DFT results

We ran r²SCAN on NiN (F-43m) and found that its enthalpy of formation is 0.39 eV per atom. When Bi$_4$O$_5$S (#60) is calculated with r²SCAN, the enthalpy of formation is -1.14 eV per atom. We ran r2SCAN+rVV10 on IrTaNbO$_7$ (#160) and found that its enthalpy of formation is -2.09 eV per atom. We ran r²SCAN on Ba₃YInSb₄ (Pnma, #62) and found that its enthalpy of formation is -1.14 eV per atom.